Computed values

Rb4CdSb2 [R-3m, no. 166] by r2SCAN+rVV10 => average Bader volume of Rb 35.6 Å3, average Bader volume of Cd 43.2 Å3, average Bader volume of Sb 68.7 Å3
Mn3Pd3Pt2 [Cmmm, no. 65] by DFT-r2SCAN => orbital-resolved DOS at EF for Mn 3d (eV⁻¹ per Mn atom) 0.18, orbital-resolved DOS at EF for Pd 4d (eV⁻¹ per Pd atom) 0.33, orbital-resolved DOS at EF for Pt 5d (eV⁻¹ per Pt atom) 0.43